Task: estimate the r2SCAN+U result for a (001) slab of BaMnO(BO3) (space group Pnma) (O-terminated, with B, 2 O, Ba and O beneath, from the bulk band edges).
Answer: ionization energy 4.82 eV

Q: What does r2SCAN with HSE06 band edges give for interstitial F in Pb2(SO4)F2 (space group C2/c) (remark: further charges may be stable)?
A: The transition level above valence band (0/-1) is 0.93 eV and the transition level below conduction band (0/-1) is 4.12 eV.

Q: What does r2SCAN+rVV10 give for the (010) surface of Ge2TeSe (space group Pmc21) (ending in GeTe over GeSe)?
A: The tensile surface stress averaged over directions is 0.6 N/m.

Task: estimate the r2SCAN+U result for a disordered solid solution of VxRu1−xO2 (x = 0.25) (space group P42/mnm).
Answer: formation energy -1.57 eV/atom

Task: estimate the HSE06 result for a complex of the hydrogen interstitial and the nitrogen interstitial in monoclinic hafnium(IV) oxide (remark: H_i–N_i can rearrange into a lower defect; shallow levels aren't counted).
Answer: highest stable charge 4 e

Q: What does r2SCAN+rVV10 give for SrPb2O2Cl2 (space group C2/m)?
A: The volume is 23.8 Å³/atom.

Q: What does HSE06 give for a complex of a silicon substitutional on lanthanum and interstitial oxygen in hexagonal lanthanum sesquioxide (space group P-3m1) (remark: the host may rearrange around Si_La–O_i(-3); shallow levels aren't counted)?
A: The lowest stable charge is -3 e.

Task: estimate the r²SCAN result for vacancy-mediated chlorine diffusion on the oxygen sublattice in rhombohedral lithium metatantalate (space group R3c) (q=+3) (remark: The guest and the vacancy have formal charges of one sign, so they may repel, and be kept together only by the definition).
Answer: migration barrier (within the (0 0 1) plane) 1.35 eV, top of the highest hop in which the guest moves 0.67 eV and upper bound on the migration barrier (in all three dimensions) 1.41 eV

Task: estimate the r2SCAN with HSE06 band edges result for an aluminum substitutional on zinc in Zn3Mo2O9 (space group P21/m) (Wyckoff position 2a at (0, 0, 0), chemical potentials most favourable to the defect) (remark: further charges may be stable).
Answer: formation energy with Fermi level at valence band top (charge +1) -2.18 eV, formation energy with Fermi level at valence band top (charge 0) 0.97 eV and formation energy with Fermi level at valence band top (charge -1) 5.81 eV

Q: What does r2SCAN with HSE06 band edges give for a nitrogen substitutional on oxygen in molybdic anhydride (MoO3) (space group Pna21) (at (0.25, 0.27, 0.04), Wyckoff 4a)?
A: The zero phonon line (electron capture at charge 0) is 1.61 eV, the relaxation energy (electron capture at charge 0) is 0.99 eV, the mean phonon energy (electron capture at charge 0) is 71 meV, the lower bound on the Huang Rhys factor (electron capture at charge 0) is 14.0 and the classical barrier to nonradiative capture (electron capture at charge 0) is 0.09 eV.

Q: What does r²SCAN give for a (101) slab of Sc3Ni2Si4 (space group Pnma) (Sc-terminated, with Sc and ScSi beneath and, on the other side, Ni-terminated, with Si beneath)?
A: The mean surface energy is 1.58 J/m² and the mean tensile surface stress averaged over directions is 0.8 N/m.

Task: estimate the r2SCAN with HSE06 band edges result for a tantalum substitutional on hafnium in Ba3HfF10 (space group Cmcm).
Answer: zero phonon line (hole capture at charge 0) 5.98 eV, relaxation energy (hole capture at charge 0) 1.40 eV, mean phonon energy (hole capture at charge 0) 56 meV, lower bound on the Huang Rhys factor (hole capture at charge 0) 25.2, classical barrier to nonradiative capture (hole capture at charge 0) 3.74 eV and emission peak if radiative (hole capture at charge 0) 4.58 eV

Q: What does r²SCAN give for SrSi7P10 (space group P1)?
A: The formation energy is -0.34 eV/atom.

Task: estimate the r²SCAN result for a (100) slab of marcasite ferrous disulfide (space group Pnnm) (S-terminated, with Fe beneath, from the bulk band edges).
Answer: electron affinity 4.54 eV

Q: What does r²SCAN give for a (110) slab of Tl2Fe3S4 (space group Ibam) (Tl-terminated, with 2 S beneath)?
A: The tensile surface stress averaged over directions is -0.1 N/m.

Task: estimate the HSE06 result for a copper-on-strontium antisite in SrCu2O4 (space group I41/a).
Answer: transition level above valence band (+2/0) 0.66 eV and transition level below conduction band (+2/0) 1.65 eV